{"compound": "CoGe₃Pd₂Ti₃", "space_group": "#38", "system": "+2.25% shear strain between [010] and [001]", "method": "optB86b-vdW", "N(E) within ~0.2 eV of E_F [states/eV per atom]": 0.789}
{"compound": "MnP-type iron monoarsenide", "system": "+1.5% biaxial strain in the (100) plane, other dimensions held", "method": "DFT-PBE", "magnetic moment [μ_B/atom]": 0.00}
{"compound": "AgMo", "space_group": "#51", "method": "DFT-PBEsol", "N(E) within ~0.2 eV of E_F [states/eV per atom]": 0.823, "mean magnitude of the group velocity on the Fermi surface [10⁵ m/s]": 3.870, "orientationally averaged unscreened plasma frequency [eV]": 5.342, "direction-averaged ρλ [10⁻¹⁶ Ω m²]": 8.327}
{"compound": "ordered CdS₀.₅Se₀.₅", "space_group": "#160", "method": "PBE+D3", "arithmetic mean of the Voigt and Reuss shear moduli [GPa]": 14.76, "modulus of elasticity (Hill average) [GPa]": 40.75, "elastic stiffness c11 [GPa]": 82.20, "elastic stiffness c12 [GPa]": 47.03, "elastic stiffness c13 [GPa]": 41.95}
{"compound": "CsSnF₃ (cesium trifluorostannate)", "space_group": "#221", "method": "DFT-HSE06", "theoretical minimum direct band gap [eV]": 2.280}
{"compound": "Ca₃Cl₈Sn", "space_group": "#156", "method": "rev-vdW-DF2", "effective mass of electrons [m₀]": 0.62}
{"compound": "BiK₂NbO₆", "space_group": "#123", "system": "at 10 GPa", "method": "revPBE", "V/N [Å³ per atom]": 13.7}
{"compound": "ordered In₀.₃₇₅Al₀.₆₂₅P", "space_group": "#8", "method": "DFT-PBEsol", "hole effective mass (harmonic mean over directions) [m₀]": 0.290}